Computed values

hybrid DFT (HSE06) predicts that Ga5N2P2As(100) surface (Imm2) (5.5 Å thick) has a specific surface energy of 0.9 J/m^2. BEEF-vdW predicts that Ga2Si2O7(010) surface (P2_1/c) (4.7 Å thick) (remark: doubtful: it includes the strain energy of another functional's geometry) has a specific surface energy of 0.8 J/m^2. hybrid DFT (HSE06) predicts that Nb2O2F3(001) surface (C2/c) (13.4 Å thick) (remark: doubtful: it includes the strain energy of another functional's geometry) has a specific surface energy of 0.9 J/m^2. vdW-DF predicts that Nb2Ru3Al(110) surface (P4/mmm) (8.7 Å thick) (remark: doubtful: it includes the strain energy of another functional's geometry) has a specific surface energy of 1.9 J/m^2. r2SCAN+D3(BJ)-ATM+SOC predicts that D024 TiPt3(0001) surface (P6_3/mmc) (4.5 Å thick) has a specific surface energy of 2.1 J/m^2. SevenNet-0 (machine-learned potential) predicts that anti-K2NiF4-type K4OBr2(100) surface (10.2 Å thick) has a specific surface energy of 0.2 J/m^2. hybrid DFT (HSE06) gives ZnAl3(110) surface (P4/mmm) (6.0 Å thick) (remark: doubtful: it includes the strain energy of another functional's geometry) a specific surface energy of 1.0 J/m^2. PET-OMat-S (machine-learned potential) gives RhCu5(110) surface (P4/mmm) (7.3 Å thick) a specific surface energy of 1.7 J/m^2. MACE-MPA-0+D3(BJ) (machine-learned potential) predicts that AgCdInSe3(010) surface (Cm) (10.7 Å thick) has a specific surface energy of 0.4 J/m^2. PET-OMAD-S (machine-learned potential) predicts that the (100) surface of LaGa2Al4 (Cmmm) (8.5 Å film) has a specific surface energy of 0.8 J/m^2. DFT (r2SCAN) predicts that the (010) surface of Ti6WAl5 (Cmmm) (6.2 Å film) has a specific surface energy of 1.9 J/m^2. DFT (LDA) gives ZrTiZnGa(100) surface (I-4m2) (6.2 Å thick) (remark: doubtful: it includes the strain energy of another functional's geometry) a specific surface energy of 2.1 J/m^2. PET-OMAD-S (machine-learned potential) gives the (100) surface of Ti3Ru4Al (I4/mmm) (6.4 Å film) a specific surface energy of 2.7 J/m^2. DFT (r2SCAN) predicts that CoPt2(001) surface (I4_1/amd) (11.4 Å thick) has a specific surface energy of 2.3 J/m^2. HSEsol predicts that Y3Se2(10-10) surface (R-3c) (7.9 Å thick) (remark: doubtful: it includes the strain energy of another functional's geometry) has a specific surface energy of 1.0 J/m^2. r2SCAN+rVV10 gives Hf3Fe2Cu(110) surface (P4/mmm) (8.7 Å thick) a specific surface energy of 2.4 J/m^2.